Calculated properties

Ga6O13Sr4 [I-43m] | r2SCAN meta-GGA | hole self-trapping energy: 0.93 eV | depth of the self-trapped hole's level: 1.92 eV
I4Rb2Zn [P2_1/m] | r2SCAN meta-GGA | hole self-trapping energy: 0.52 eV | depth of the self-trapped hole's level: 1.88 eV
KO2Y [R-3m] | r2SCAN meta-GGA | hole self-trapping energy: 0.51 eV | depth of the self-trapped hole's level: 1.48 eV
O8Si3Sr2 [P2_1/c] | r2SCAN meta-GGA | hole self-trapping energy: 1.26 eV | depth of the self-trapped hole's level: 2.83 eV | depth of the level of a hole self-trapped on O: 2.83 eV
Bi16Ge2O49Si10 [P1] | r2SCAN meta-GGA | hole self-trapping energy: 1.50 eV | depth of the self-trapped hole's level: 3.01 eV
Be3AlPON4 [P21] | r2SCAN+rVV10 | hole self-trapping energy: 0.52 eV | depth of the self-trapped hole's level: 1.98 eV
LiGaS2 [I-42d] | r2SCAN meta-GGA (remark: no self-trapped carrier was found) | hole self-trapping energy: 0.00 eV
H4KN6NaO18 [P1] | r2SCAN+rVV10 | hole self-trapping energy: 1.51 eV | depth of the self-trapped hole's level: 2.90 eV
Ge2O6Ti [P4_2/mnm] | r2SCAN meta-GGA | hole self-trapping energy: 0.03 eV | depth of the self-trapped hole's level: 0.72 eV
SmAlO3 [Pnma] | r2SCAN meta-GGA | hole self-trapping energy: 0.41 eV | depth of the self-trapped hole's level: 1.52 eV
BaZnO2 [P3121] | r2SCAN meta-GGA | hole self-trapping energy: 0.28 eV | depth of the self-trapped hole's level: 0.82 eV
O32Pb2Si15 [P1] | r2SCAN meta-GGA | hole self-trapping energy: 0.88 eV | depth of the self-trapped hole's level: 2.30 eV
HoO4Pa [P4_2/mmc] | r2SCAN meta-GGA (remark: no self-trapped carrier was found) | hole self-trapping energy: 0.00 eV
AlCs2InO4 [I-4] | r2SCAN meta-GGA | hole self-trapping energy: 0.61 eV | depth of the self-trapped hole's level: 1.60 eV
Al2O9Sc4 [P-3c1] | r2SCAN meta-GGA | hole self-trapping energy: 0.66 eV | depth of the self-trapped hole's level: 1.84 eV
Dy2O2S [P-3m1] | r2SCAN meta-GGA (remark: no self-trapped carrier was found) | hole self-trapping energy: 0.00 eV
BaC2MgO6 [R-3c] | r2SCAN meta-GGA | hole self-trapping energy: 0.90 eV | depth of the self-trapped hole's level: 2.17 eV
CsIO3 [R3m] | r2SCAN meta-GGA | hole self-trapping energy: 0.38 eV | depth of the self-trapped hole's level: 1.80 eV
anatase-type O2Zr | r2SCAN meta-GGA | hole self-trapping energy: 0.67 eV | depth of the self-trapped hole's level: 1.86 eV | depth of the level of a hole self-trapped on O: 1.86 eV
BaO7Si3 [P2_1] | r2SCAN meta-GGA | hole self-trapping energy: 1.16 eV | depth of the self-trapped hole's level: 2.70 eV
BBe6N4O4P [Pmn2_1] | r2SCAN+rVV10 (remark: no self-trapped carrier was found) | hole self-trapping energy: 0.00 eV
Rb2CaCdF6 [P4/mcc] | r2SCAN meta-GGA | hole self-trapping energy: 0.83 eV | depth of the self-trapped hole's level: 2.38 eV | hole hopping barrier: 0.18 eV
Li5Ga4Al11O10N10 [Pmc21] | r2SCAN meta-GGA (remark: no self-trapped carrier was found) | hole self-trapping energy: 0.00 eV
BeO2Zn [Pna2_1] | r2SCAN meta-GGA | hole self-trapping energy: 0.21 eV | depth of the self-trapped hole's level: 0.68 eV